Within transition-state theory on HSE06-D3(BJ)//r2SCAN+rVV10, H2O adsorbed on a full inhibitor layer of (dimethylamino)trimethylsilane (bound by SiMe3(NMe2) + H* → SiC3H9* + C2H7N; 3.9 per nm²) on a-Ta2O5 (4.7 OH/nm²) (10 Pa gas pressure, 1.27 nm² cell) (remark: r2SCAN+rVV10 missed its lab check on layers' densities and losses; one patch of a glass that a learned potential made; the slab has a lower form) is found to have a log10 of the fractional coverage of physisorbed or chemisorbed intact molecules in equilibrium with the gas at 250 °C, not counting reactions of -6.4. Within rev-vdW-DF2, the surface reaction CO(a) → C(a) + O(a) on the Ru(0001) facet (remark: this method missed its lab check) is found to have a forward activation barrier from the adsorbed reactant of 2.03 eV and an apparent activation barrier, referenced to the gas-phase reactant of 0.00 eV. Mo (space group Im-3m) (compressive loading in the [111] direction, uniaxial stress state) was studied in DFT (r2SCAN) (remark: past the first instability in r2SCAN), where its change in volume when compressed to 12% strain equals -4.4 %, its change in volume when compressed to 14% strain equals -5.0 %, its change in volume when compressed to 16% strain equals -5.6 %, its change in volume when compressed to 18% strain equals -5.8 %, its change in volume when compressed to 20% strain equals -5.9 % and its change in volume when compressed to 22% strain equals -6.3 %. Within r2SCAN+rVV10, the reaction Hf-O + NH3 → Hf-NH2 + H-O of one molecule with one Hf-O bond in vitreous HfSiO4 (lowest among the bonds of this kind examined) (remark: barely checked against measurements; a learned potential made the glass; probably about 0.2 eV too low, to judge by coupled cluster on molecules; the search is unsure in glasses with a metal; the attacked bond doesn't fully break) is found to have a ΔE‡ (relative to the separated gas molecule and glass) of -0.29 eV. MoCl5 on θ = 0.5 ML O (threefold hollows, 2×1) on W(110) (coverage 0.88 per nm², reacted: split into MoCl4 (on O and W) and Cl (on W), 1 Mo-Cl bond opened) was studied in r2SCAN+rVV10 (remark: not checked against measurements; other products may be lower), where its reactive adsorption energy from the gas (negative if exothermic) equals -3.97 eV. V on C's site in 4H-SiC (space group P63mc) (4H polytype, quasi-cubic (k) C site, neutral, 3 unpaired electrons, V relaxed off the site, like an interstitial beside a vacancy, 1e20 defects/cm³, averaged over directions) was studied in r2SCAN + T-matrix and Boltzmann transport (remark: this method missed its lab check; leaves out scattering by the defect's spin or reorientation), where its LTC at room temperature with the defect modelled solely by its mass difference ΔM equals 252 W/(m K) and its κL (300 K, defect IFC perturbation only) equals 202 W/(m K). Within r2SCAN+rVV10 on r2SCAN geometries, an excess Li atom in non-crystalline GeO2 (charge state q = +1, arithmetic mean over cells) (remark: not checked against measurements; a learned potential made the glass) is found to have a migration energy barrier to a distance of 10 Å, referenced to the lowest site of 0.74 eV. Within LC-ωPBE-D3(BJ)/SMD//B3LYP-D4 with no outer waters, the aqueous conversion of [Ru(C4H3O6)(H2O)3] (octahedral, doublet, ligand bound by 1 alcohol O and 2 carboxyl O, protonated at alcohol O) to [Ru(C4H4O6)(OH)(H2O)3] (octahedral, doublet, ligand bound by 1 alcohol O and 1 carboxyl O, protonated at alcohol O and carboxyl O) (balanced by liquid water; ligand, in any protonation state: L-tartrate) (remark: not checked against measurements) is found to have a standard-state Gibbs free energy change (25 °C) of 28.4 kJ mol⁻¹. Within PBEsol on r2SCAN geometries, a ruthenium substitutional on nitrogen (RuN) in Mo1 N1 (space group Pnma) (remark: not checked against measurements; the perfect host can distort, which makes this less sure) is found to have an E_sol(Ru) vs. bulk Ru and N2 of 7.17 eV. Within HSE06 on r2SCAN+rVV10 geometries, polar Pca2₁ Hf0.5Zr0.5O2 containing La on 6.25% of cation sites together with compensating O-site vacancies on 1.56% of O sites ((001)-oriented film at -3% biaxial strain, single Hf15Zr15La2O63 special quasirandom structure) (remark: not checked against measurements) is found to have a calculated energy band gap (counting any defect levels) of 5.28 eV. Within r2SCAN+rVV10, MoS2 (3 ML, layer sequence AbA BcB AbA) (anion positions in capital letters, lowest atomic plane first) (remark: not checked against measurements) is found to have a calculated energy band gap of 1.17 eV. the gas-phase dissociative ionization e⁻ + SnMe3(CF3) → SnMe3 + CF3⁺ + 2 e⁻ was studied in ωB97M-V//ωB97X-D3(BJ) (remark: not checked against measurements), where its thermochemical threshold at 0 K equals 12.04 eV. Within scalar-relativistic r2SCAN, an isolated Sn⁰–Lu⁰ atom pair (lowest electronic state found, unrestricted calculation) is found to have a N↑ − N↓ at 2.6 Å separation of 3. Within r2SCAN+rVV10//rev-vdW-DF2, OH* → H* + O* on Si-terminated tetragonal WSi2(112) (remark: not checked against measurements; the surface itself rearranges) is found to have a reaction energy for separately adsorbed reactants and products of -0.21 eV. Within binary-encounter-Bethe (BEB) theory on Hartree-Fock orbitals with an ωB97M-V threshold, gaseous Sn(CH2tBu)Cl3 (name: trichloro(neopentyl)tin) (remark: not checked against measurements) is found to have a σ_max (total electron-impact ionization) of 24.6 Å² and an electron energy at the ionization cross section maximum of 73 eV. YRh4B4 (space group P42/nmc) (r2SCAN structure) was studied in hybrid DFT (HSE06), where its Sharvin conductance per unit area through the (001) plane equals 0.424 ×10¹⁵ S/m², its Sharvin conductance per unit area through the (100) plane equals 0.560 ×10¹⁵ S/m², its Sharvin conductance per unit area through the (110) plane equals 0.536 ×10¹⁵ S/m², its Sharvin conductance per unit area through the (101) plane equals 0.554 ×10¹⁵ S/m² and its Sharvin conductance per unit area through the (111) plane equals 0.550 ×10¹⁵ S/m². Within HSE06 ΔSCF on r2SCAN+rVV10 geometries, a surface O atom (bonded to H and Si, and to Hf of the adsorbate; level with the adsorbate-free surface's top heavy atom) beside the adsorbed product of the step O-Hf(OMe)3* + H2S → O-Hf(OMe)2(SH)* + MeOH (earlier: Hf(OMe)4 monomer binds at O-H and loses OMe as MeOH) on α-cristobalite SiO2(101) with 4.9 single silanols per nm² (coverage 0.61 per nm²) (remark: its lab check passed, but had no case like this; the product may have lower forms) is found to have an O 1s BE (vs. E_vac of the adsorbate-free surface, one-point calibration to experiment) of 539.38 eV and an O 1s relative binding energy (substrate line set to zero) of 1.43 eV. Within DFT (PBEsol), ZrTiAs (space group I4/mmm) (r2SCAN structure) is found to have a (ρ₀λ)_a, constant mean free path of 12.8 ×10⁻¹⁶ Ω m², a ρ₀λ product along c (constant mean free path approximation) of 53.0 ×10⁻¹⁶ Ω m² and a ρλ (constant λ, from direction-averaged σ) of 17.2 ×10⁻¹⁶ Ω m². A zirconium–nitrogen defect pair (Zr_{Hf}–N_{i}) in m-HfO2 (charge +2, C1 symmetry, local vibrational mode: the highest of 2) was studied in DFT (r2SCAN) (remark: its lab check passed, but had no case like this), where its harmonic ¹⁴N → ¹⁵N isotope shift for the defect N atom equals -23.1 1/cm. Within r2SCAN on r2SCAN+rVV10 geometries, a surface N atom (bonded to H and Si, and to Si of the adsorbate; donating an H bond to N; level with the adsorbate-free surface's top heavy atom) beside the adsorbed product of the step N-SiH2(NEt2)* + H → N-SiH2(NEtCHMe)* + H2 (earlier: SiH2(NEt2)2 binds at N-H and loses NEt2 as HNEt2) on β-Si3N4(0001) slab terminated by 6.0 NH2 and 6.0 NH per square nanometer of surface (surface concentration Γ = 0.67 nm⁻²) (remark: the product may have lower forms) is found to have a Bader charge on N in the ground state of -2.02 e and a net Bader charge of the core-ionized nitrogen atom, core-hole charge included of -1.60 e. Within DFT (r2SCAN), an O atom (bonded to 2 In and 1 Ga; 3.64 Å from the defect) at interstitial H (charge -1; as H on metal; nearest metals In at 1.7 Å, Zn at 2.8 Å, In at 3.1 Å, Ga at 3.2 Å and Ga at 3.2 Å) in amorphous In-Ga-Zn-O (In:Ga:Zn = 3:2:1) (remark: such values missed their lab check; a learned potential made the glass; usually not the lowest form at this charge) is found to have an oxygen-17 quadrupolar coupling C_Q of 5.68 MHz and an EFG tensor asymmetry of 0.08. antipolar orthorhombic Pbca Hf0.5Zr0.5O2 with a germanium cation fraction of 6.25% (polar-phase (001) in-plane lattice, ε∥ = -1%, this phase in its lowest-energy epitaxial orientation, single quasirandom Hf15Zr15Ge2O64 supercell) was studied in HSE06 on r2SCAN+rVV10 geometries (remark: not checked against measurements), where its total energy difference with respect to the Pca2_1 ferroelectric film equals 12.0 meV per formula unit. the gas-phase reaction WFCl5 → WCl5 + F was studied in a collision-limit estimate on CCSD(T)//PBE0-D3(BJ) (remark: not checked against measurements; spin-orbit coupling is treated only roughly), where its log₁₀ of the upper-bound high-pressure-limit rate coefficient in s⁻¹ at 200 °C equals -22.0, its log₁₀ of the upper-bound high-pressure-limit rate coefficient in s⁻¹ at 300 °C equals -15.2 and its log₁₀ of the upper-bound high-pressure-limit rate coefficient in s⁻¹ at 400 °C equals -10.4. Within ωB97M-V//ωB97X-D3(BJ), gaseous Ru(acac)⁻ (quintet, anion of: (acetylacetonato)ruthenium) (remark: the singlet is spin-contaminated, so the true gap may differ much) is found to have a singlet–quintet electronic energy gap, E(singlet) − E(quintet) of 0.32 eV.